Ca2HgTe4Zn (I-42m, tetragonal), neutral Zn vacancy (V_Zn)
functional: r2SCAN
change of the net moment by a vacancy: 0.00 μB

B2Ir5Mg2Mn (P4/mbm, tetragonal)
functional: r2SCAN
volume: 12.9 Å³/atom

Hf4CO (P21/c)
functional: r2SCAN
formation energy: -1.30 eV/atom

S4Ta3 (P6_3/m, hexagonal)
functional: r2SCAN
bulk modulus: 102 GPa

As2Sb4Se3 (P-3m1, trigonal)
functional: r2SCAN+rVV10
net magnetic moment: 0.00 μB/atom

C2Hf2Nb (C2/c, monoclinic), S interstitial (S_i)
functional: r2SCAN
binding energy of one added S atom: 2.28 eV
volume that one added S atom takes up: 10.1 Å³
change of the cell's net moment with one S atom added: 0.00 μB

N2YZr (R-3m, rhombohedral)
functional: PBEsol
bulk modulus: 220 GPa

AsCaKO4 (R-3, rhombohedral)
functional: r2SCAN+rVV10
computed band gap: 4.57 eV

Ge4Zr5 (P2_1/c, monoclinic), spin-unpolarized
functional: r2SCAN
density: 7.13 g/cm³
cohesive energy: 5.81 eV/atom
states at Fermi level: 0.577 per eV per atom

Cd3ReO6 (P21/c)
functional: r2SCAN
formation energy: -1.44 eV/atom

O32OsSc8V7 (C2, monoclinic)
functional: r2SCAN
volume: 10.4 Å³/atom

gadolinite-(Y) (Be2FeO10Si2Y2)
functional: r2SCAN
bulk modulus: 158 GPa

HfN5Y4 (Immm, orthorhombic)
functional: LDA
density: 7.55 g/cm³
energy above competing phases: 20 meV/atom
states at Fermi level: 0.14 per eV per atom

O10P2Sn5 (P-1, triclinic)
functional: the study of doping limits (r2SCAN, against HSE06's band edges)
n-type doping limit below the conduction-band bottom: 0.76 eV

AsNa3Se3 (P2_13, cubic)
functional: r2SCAN+rVV10
density: 3.72 g/cm³
energy above competing phases: -43 meV/atom
cohesive energy: 3.03 eV/atom

Ga8LuO24V7 (P-3m1, trigonal)
functional: r2SCAN+U
formation energy: -2.40 eV/atom

Hf5N5Zr (C2/m, monoclinic), neutral N vacancy (V_N)
functional: r2SCAN
change of the net moment by a vacancy: 0.00 μB

Ca8Mn15NaSb16 (Cm, monoclinic)
functional: r2SCAN+rVV10
density: 4.94 g/cm³
energy above competing phases: 18 meV/atom
cohesive energy: 3.51 eV/atom
states at Fermi level: 0.14 per eV per atom

AlNTi3(100) surface (Pm-3m, cubic)
functional: r2SCAN
remark: on the TiAl side of (100), with the saddle 0.31 eV below the gas
barrier to splitting gaseous H2O in r2SCAN: 0.00 eV

AuF6O2SSb (P2_1/c, monoclinic)
functional: r2SCAN
volume: 16.7 Å³/atom

NbBe4 (I4/mmm), (211) surface
functional: r2SCAN
surface energy: 3.05 J/m2

Cu2MoO4 (Fddd, orthorhombic), substitutional As on the Mo site (As_Mo)
functional: the study of a defect (r2SCAN, along one configuration coordinate)
width of the defect's emission band at half its height, at 300 K: 0.34 eV
defect's Huang-Rhys factor: 5.7

Hg3ZnTe4 (I-42m)
functional: HSE06
computed least direct gap: 0.41 eV
computed band gap with spin-orbit coupling: 0.10 eV

Gd2Sn(11-20) surface (P6_3/mmc, hexagonal)
functional: r2SCAN
work function: 3.55 eV